First-principles data

HSE06@PBE predicts that hexagonal Na3Sb [P63/mmc] (pressure: 6 GPa) has a calculated smallest valence-to-conduction band gap at the same k-point of 1.659 eV. Experiment gives Na3Sb (hexagonal, P63/mmc) a band gap of 1.1 eV (n-type photocathode).

PBE predicts that Zn4S3Te [Cm] (at 2 GPa) has a calculated smallest valence-to-conduction band gap at the same k-point of 0.882 eV.

PBEsol predicts that rhombohedral ordered Ge0.4Si0.6 [R3m] (biaxial ε∥ = -2.4%, (0001) plane) (remark: doubtful: the gap is so narrow that the bands may be crossed or inverted) has a calculated smallest valence-to-conduction band gap at the same k-point of 1.035 eV.

HSE06@PBE predicts that monoclinic Sn2MgO3 [P21/m] has a calculated smallest valence-to-conduction band gap at the same k-point of 1.989 eV.

HSEsol gives hexagonal BiTeI [P63mc] a calculated smallest valence-to-conduction band gap at the same k-point of 1.698 eV. In experiments on BiTeI (P-3m1), the band gap is 0.38 eV.

LDA predicts that W3MoO12 [Cmmm] has a calculated smallest valence-to-conduction band gap at the same k-point of 0.230 eV.

HSE06@PBE gives trigonal AlGaInN3 [P3m1] a calculated smallest valence-to-conduction band gap at the same k-point of 1.873 eV.

PBEsol predicts that rocksalt LiCl [Fm-3m] has a calculated smallest valence-to-conduction band gap at the same k-point of 6.350 eV. In experiments on it, the band gap is 9.4 eV (rock salt, mostly low-temperature values).